DFT results

1. PtCu4 (space group I4/mmm), (101) surface, 10.8 Å film: r²SCAN density of states N(E) averaged over approximately E$_F$ ± 0.2 eV 0.353 states/eV per atom
2. LaCrSe$_3$(010) surface (space group Pnma, #62), 5.9 Å thick: GGA-PBEsol surface energy γ 0.9 J/m²
3. Zr$_2$NbCN$_2$(110) surface (space group I4/mmm, #139), 9.0 Å thick: GGA-PBEsol density of states N(E) averaged over approximately E$_F$ ± 0.2 eV 0.390 states/eV per atom
4. AuBi2Sb (space group R-3m), (10-10) surface, 5.0 Å film: DFT-LDA density of states N(E) averaged over approximately E$_F$ ± 0.2 eV 0.305 states/eV per atom
5. Nb3W3Al2 (space group R32): GGA-PBEsol heat of formation -0.1 eV atom⁻¹
6. Hf3Zr3NiSb2 (space group P31m): GGA-PBEsol density of states N(E) averaged over approximately E$_F$ ± 0.4 eV 0.722 states/eV per atom
7. SrHN(110) surface (space group Cmcm, #63), 12.0 Å thick: DFT-LDA electron affinity 2.1 eV
8. TiMo$_2$W$_3$PtAl (space group P1, #1): HSE calculated electronic band gap 0.0 eV
9. MgYRh$_4$Sb$_2$ (space group R-3m, #166): HSEsol density of states N(E) averaged over approximately E$_F$ ± 0.2 eV 0.394 states/eV per atom
10. rhombohedral hafnium titanium tin sulfide HfTiSnS₆ (space group R3, no. 146), two-dimensional crystal, thickness of 2 layers: r²SCAN+D3(BJ) hole effective mass m$_h$* harmonically averaged over directions 0.305 m_0
11. AsTe$_2$(10-10) surface (space group P-3m1, #164), 14.3 Å thick: PET-OMat-S (machine-learned potential) surface energy γ 0.2 J/m²
12. Sc$_2$ZrPd (space group P4/mmm, #123), neutral antisite Sc on the Zr sublattice (Sc$_\text{Zr}$), supercell of 32 atoms: r²SCAN mean outward displacement of first-shell atoms from the defect site 0.030 angstrom, largest atomic shift in the host crystal 0.047 angstrom
13. W2TiSi2C5 (space group P3m1), neutral Si vacancy (site 2 of 2), 40-atom cell, from the pure elements: PET-OMat-S (machine-learned potential) E$_f$ 3.8 eV
14. ScVAu$_4$ (space group P4/mmm, #123), neutral antisite Au on the Sc sublattice (Au$_\text{Sc}$), 24-atom supercell, referenced to the pure elements: GGA-PBEsol E$_f$ 3.0 eV
15. TaNiSi(10-10) surface (space group P-62m, #189), 21.2 Å thick: r²SCAN average nearest-neighbor distance 2.411 angstrom, film thickness (nucleus to nucleus) 20.07 angstrom, separation of the closest pair of atoms 2.306 angstrom
16. Au$_5$Ag$_2$Cu (space group I4/mmm, #139): PET-OMAD-S (machine-learned potential) bulk modulus B$_0$ 144 GPa
17. Zr$_2$TiTe$_6$ (space group C2/m, #12): r²SCAN+D3(BJ) avg. interlayer spacing 6.694 angstrom
18. W$_2$MoCrC$_3$N (space group P1, #1): GGA-PBEsol density of states N(E) averaged over approximately E$_F$ ± 0.4 eV 0.268 states/eV per atom, E$_{mix}$ (ref. W$_2$MoCrN$_4$ and W$_2$MoCrC$_4$, both P-62m) -46.46 meV per atom
19. M-YNbO$_4$, La on the Nb site (La$_\text{Nb}$), 1 of 4 replaced: AM05 total spin magnetic moment of the cell 2 μB, largest on-site spin moment 0.435 μB
20. Y$_3$Sc$_2$InN$_6$(100) surface (space group C2/m, #12), 10.0 Å thick: HSE electron affinity 1.9 eV
21. Ge$_2$SiC (space group Pm, #6), In on the Si site (In$_\text{Si}$) (next to 3 C), 1 of 6 replaced: SG4 (remark: doubtful: it includes the strain energy of another functional's geometry) energy of substitution 0.7 eV
22. chalcopyrite CdSnP2 (space group I-42d), Co substituting for Cd, 1 in 8: HSE a 5.894 angstrom, lattice parameter c 11.54 angstrom, doped-site bond distance d$_{avg}$, averaged over the 4 nearest neighbours 2.410 angstrom, atomic volume change ΔΩ/Ω$_0$ -1.685 %
23. Hf$_3$Ta$_2$NbC$_6$ (space group P-3m1, #164), Sc on the Hf site (Sc$_\text{Hf}$) (site 2 of 2), 1 of 9 replaced: r²SCAN+SOC density of states N(E) averaged over approximately E$_F$ ± 0.4 eV 0.260 states/eV per atom
24. Mg$_9$Si$_5$ (space group P6$_3$/m, #176), As on the Si site (As$_\text{Si}$) (site 1 of 3), 1 of 10 replaced: DFT-LDA density of states N(E) averaged over approximately E$_F$ ± 0.4 eV 0.191 states/eV per atom
25. Ru$_3$Rh$_4$Co$_7$ (space group P3m1, #156): r²SCAN a 2.630 angstrom, lattice parameter c 28.95 angstrom
26. HgZnSeTe (space group Pm, #6), neutral vacancy on the Te sublattice (V$_\text{Te}$) (next to 2 Hg and 2 Zn), 24-atom supercell, referenced to the pure elements: PET-OMat-S (machine-learned potential) E$_f$ 1.5 eV
27. Au$_3$In$_3$Sb (space group R-3, #148), Pb on the In site (Pb$_\text{In}$), 1 of 12 replaced: HSE (remark: doubtful: it includes the strain energy of another functional's geometry) energy of substitution 0.2 eV
28. BaPt4Si4 (space group I4/m), (100) surface, 12.7 Å film: r²SCAN (remark: doubtful) density of states N(E) averaged over approximately E$_F$ ± 0.2 eV 0.315 states/eV per atom
29. In$_2$AlPSb$_2$ (space group P3m1, #156), neutral vacancy on the P sublattice (V$_\text{P}$) (next to 4 In), 48-atom supercell, referenced to the pure elements: r²SCAN (remark: doubtful) E$_f$ 2.0 eV
30. LaTiO$_3$ (space group R-3c, #167), Cl on the O site (Cl$_\text{O}$), 1 of 18 replaced: SevenNet-l3i5 (machine-learned potential) energy of substitution 3.9 eV
31. Fe$_4$CoAl$_5$ (space group P4/mmm, #123), neutral vacancy on the Al sublattice (V$_\text{Al}$) (site 2 of 3), supercell of 40 atoms: r²SCAN DOS spin polarization near E$_F$ -44.65 %, total spin magnetic moment of the cell 17.48 μB, largest on-site spin moment 2.465 μB
32. Mg$_5$Rh$_4$Pt (space group P4/mmm, #123): r²SCAN density of states N(E) averaged over approximately E$_F$ ± 0.2 eV 0.438 states/eV per atom